{"compound": "CaBeCO2F4", "space_group": "C2", "method": "r2SCAN meta-GGA", "mean atomic volume [A^3/atom]": 14}
{"compound": "CrNbS2Cl4", "space_group": "Fdd2", "method": "GGA-PBE", "magnetization M [μB/atom]": 0.0}
{"compound": "TcMnB", "space_group": "P6222", "method": "r2SCAN meta-GGA", "computed band gap [eV]": 0.0}
{"compound": "chalcopyrite LiGaTe2", "space_group": "I-42d", "method": "GGA-PBE", "mean atomic volume [A^3/atom]": 31}
{"compound": "AuScO2", "space_group": "R-3m", "method": "HSE06 hybrid DFT", "computed band gap [eV]": 2.9}
{"compound": "Lu3TaO7", "space_group": "P-1, no. 2", "method": "r²SCANh", "mean atomic volume [A^3/atom]": 13}
{"compound": "Tl3TaS4", "space_group": "P-43m", "method": "HSE06 hybrid DFT", "computed band gap [eV]": 4.2, "measured": "Tl3TaS4 (I-43m): band gap 2.6 eV"}
{"compound": "PbSb2O6-type CaSb2O6", "space_group": "P-31m", "method": "r2SCAN meta-GGA", "bulk elastic modulus [GPa]": 110}
{"compound": "LiMoF4", "space_group": "P2/c, no. 13", "method": "GGA-PBE", "mean atomic volume [A^3/atom]": 11}
{"compound": "ZrMnH3", "space_group": "Cmcm, no. 63", "method": "GGA-PBE", "maximum local magnetic moment [Bohr magnetons]": 0.72, "net magnetization [T]": 0.00, "abs(P(E_F)) [%]": 0.0, "min(E_non-FM) − E_FM [meV per magnetic atom]": -6}
{"compound": "RbLi2Sb", "space_group": "Fm-3m", "method": "r2SCAN meta-GGA", "mass per unit volume [g/cm^3]": 3.61, "energy of cohesion [eV per atom]": 2.15}
{"compound": "LaTa8N", "space_group": "I4/mmm, no. 139", "method": "r2SCAN meta-GGA", "mean atomic volume [A^3/atom]": 18}